Relaxed structures from a DFT study of the gas-phase protolysis WBr5 + CH3SH → W(CH3S)Br4 + HBr

They can include metastable forms and fragments. Learned potentials proposed many of the starting structures.

A free molecule (4 Br, 1 C, 3 H, 1 S and 1 W atoms, doublet), relaxed in ωB97X-D3(BJ):
10
pbc="F F F"
W 1.207 0.044 0.827
Br 0.771 0.922 3.01
Br 3.205 0.13 -0.487
Br 1.906 -2.09 1.796
Br 0.471 2.161 -0.166
C -1.599 -0.144 -1.076
H -2.36 -0.844 -1.447
H -2.069 0.637 -0.468
H -1.065 0.314 -1.917
S -0.467 -1.131 -0.072

The reactants' complex (5 Br, 1 C, 4 H, 1 S and 1 W atoms, doublet), relaxed in ωB97X-D3(BJ):
12
pbc="F F F"
W 1.029 0.276 1.237
Br 2.218 -1.847 1.037
Br -0.416 -0.757 2.933
Br 1.995 0.859 -0.932
Br 2.468 1.42 2.712
Br -0.574 2.12 0.926
C -1 -0.24 -1.795
H -0.174 -0.565 -2.438
H -0.99 0.852 -1.696
H -1.953 -0.596 -2.208
S -0.76 -1.014 -0.19
H -1.844 -0.507 0.413
